| compound | symmetry | theory | ⟨v_F²⟩^(1/2) [×10⁶ m/s] | electron–phonon coupling-weighted log-average phonon energy ħω_log [meV] | α²F(ω)/ω-weighted RMS phonon energy [meV] | Eliashberg function moment 2∫ω α²F(ω) dω [meV²] | phonon energy at which the cumulative electron-phonon coupling λ(ω) reaches half its total [meV] | ħω_max [meV] |
|---|---|---|---|---|---|---|---|---|
| Ir$_3$ScB | Pm$\bar{3}$m, #221 | r2SCAN | 0.46 | 13 | 19 | 140 | 12 | 96 |
| La$_3$Te$_2$S | P$\bar{3}$m1, #164 | PBEsol with spin–orbit coupling | 0.48 | 11 | 14 | 68 | 11 | 32 |